Simulation summary

Q: What does ωB97M-V//r2SCAN+rVV10 give for the reaction Ru(tmm)(CO)3 → Ru(tmm)(CO)2* + CO (Ru(tmm)(CO)3 = tricarbonyl(trimethylenemethane)ruthenium) at a full inhibitor layer of butanethiol (bound by BuSH → C4H9S* + H*; 0.8 per nm²) on pristine amorphous HfO2 (surface cell area 1.19 nm²) (remark: not checked against measurements; one patch of a glass that a learned potential made)?
A: The ΔE, separated reactants → adsorbed products is -0.14 eV and the reaction energy from the separated reactants to the separated products is 0.33 eV.

Q: What does transition-state theory on optB88-vdW//r2SCAN+rVV10 give for the reaction O-[C6H15Si]* + Ru(EtCp)2 → O-Ru(EtCp)* + [C6H15Si]EtCp (Ru(EtCp)2 = bis(ethylcyclopentadienyl)ruthenium) at a full inhibitor layer of (tert-butyl)(dimethylamino)dimethylsilane (bound by SiMe2(tBu)(NMe2) + H* → SiC6H15* + C2H7N; 2.1 per nm²) on a-SiO2 slab with 4.1 surface OH per nm² (10 Pa gas pressure, 1.45 nm² cell) (remark: not checked against measurements; from a constrained structure, not a true saddle; one patch of a glass that a learned potential made; the slab has a lower form; with estimated vibrations)?
A: The common logarithm of the forward reaction rate coefficient (per second, from the adsorbed state) at 250 °C is -48.6.